Computed values

crystal & symmetry & functional & remark & result \\
\hline
BaSrGa4O8 & Imm2 & r2SCAN & signs depend on the cell's orientation & electrons' part of the Pockels coefficient (r42) -0.46 pm/V; electrons' part of the Pockels coefficient (r13) -0.24 pm/V; electrons' part of the Pockels coefficient (r33) 0.74 pm/V; electrons' part of the Pockels coefficient (r51) -0.23 pm/V; electrons' part of the Pockels coefficient (r23) -0.45 pm/V \\
ZnBeSe2 & Pmc21, no. 26 & r2SCAN & signs depend on the cell's orientation & electrons' part of the Pockels coefficient (r33) -1.52 pm/V; electrons' part of the Pockels coefficient (r23) 0.65 pm/V; electrons' part of the Pockels coefficient (r42) 0.64 pm/V; electrons' part of the Pockels coefficient (r51) 0.47 pm/V; electrons' part of the Pockels coefficient (r13) 0.49 pm/V \\
Mg4Se3S & Pmn21, no. 31 & r2SCAN and r2SCAN+rVV10 & signs depend on the cell's orientation & electrons' part of the Pockels coefficient (r33) 0.12 pm/V; electrons' part of the Pockels coefficient (r13) -0.28 pm/V; electrons' part of the Pockels coefficient (r23) -0.28 pm/V; electrons' part of the Pockels coefficient (r42) -0.28 pm/V; electrons' part of the Pockels coefficient (r51) -0.27 pm/V \\
CuAlGeTe4 & I-4, no. 82 & r2SCAN and r2SCAN+rVV10 & signs depend on the cell's orientation & electrons' part of the Pockels coefficient (r63) 7.02 pm/V; electrons' part of the Pockels coefficient (r41) 7.24 pm/V; electrons' part of the Pockels coefficient (r51) 2.29 pm/V; electrons' part of the Pockels coefficient (r13) 2.22 pm/V \\
GeSiON2 & P21 & r2SCAN & signs depend on the cell's orientation & electrons' part of the Pockels coefficient (r22) -0.79 pm/V; electrons' part of the Pockels coefficient (r32) 0.36 pm/V; electrons' part of the Pockels coefficient (r61) 0.60 pm/V; electrons' part of the Pockels coefficient (r12) 0.66 pm/V; electrons' part of the Pockels coefficient (r43) 0.34 pm/V; electrons' part of the Pockels coefficient (r52) 0.01 pm/V \\
tungsten diselenide (WSe2) & P-6m2, no. 187 & r2SCAN and r2SCAN+rVV10 & signs depend on the cell's orientation & electrons' part of the Pockels coefficient (r22) -0.12 pm/V \\
Cu2GaAlSe4 & I-4, no. 82 & r2SCAN & signs depend on the cell's orientation & electrons' part of the Pockels coefficient (r41) 1.62 pm/V; electrons' part of the Pockels coefficient (r63) 1.62 pm/V; electrons' part of the Pockels coefficient (r13) 0.36 pm/V; electrons' part of the Pockels coefficient (r51) 0.36 pm/V \\
Ag2In2SiS6 & Cc, no. 9 & r2SCAN & signs depend on the cell's orientation & electrons' part of the Pockels coefficient (r11) -0.82 pm/V; electrons' part of the Pockels coefficient (r42) -0.83 pm/V; electrons' part of the Pockels coefficient (r53) 0.50 pm/V; electrons' part of the Pockels coefficient (r31) 0.49 pm/V; electrons' part of the Pockels coefficient (r23) -0.88 pm/V; electrons' part of the Pockels coefficient (r13) -0.53 pm/V \\
magnesium selenide (MgSe) & R3m, no. 160 & r2SCAN and r2SCAN+rVV10 & signs depend on the cell's orientation & electrons' part of the Pockels coefficient (r33) -0.50 pm/V; electrons' part of the Pockels coefficient (r13) 0.39 pm/V; electrons' part of the Pockels coefficient (r22) -0.22 pm/V; electrons' part of the Pockels coefficient (r51) 0.38 pm/V \\
YScGe2O7 & C2 & r2SCAN & signs depend on the cell's orientation & electrons' part of the Pockels coefficient (r43) -0.10 pm/V; electrons' part of the Pockels coefficient (r32) -0.10 pm/V; electrons' part of the Pockels coefficient (r61) 0.30 pm/V; electrons' part of the Pockels coefficient (r52) 0.18 pm/V; electrons' part of the Pockels coefficient (r22) 0.14 pm/V; electrons' part of the Pockels coefficient (r63) 0.18 pm/V \\
Ag2Ga2SeS3 & C2 & r2SCAN & signs depend on the cell's orientation & electrons' part of the Pockels coefficient (r32) -1.63 pm/V; electrons' part of the Pockels coefficient (r43) -1.66 pm/V; electrons' part of the Pockels coefficient (r12) 1.14 pm/V; electrons' part of the Pockels coefficient (r52) -1.27 pm/V; electrons' part of the Pockels coefficient (r61) 1.11 pm/V; electrons' part of the Pockels coefficient (r41) -1.21 pm/V \\
CuCd2GaTe4 & I-42m, no. 121 & r2SCAN and r2SCAN+rVV10 & signs depend on the cell's orientation & electrons' part of the Pockels coefficient (r41) -5.36 pm/V; electrons' part of the Pockels coefficient (r63) -5.25 pm/V \\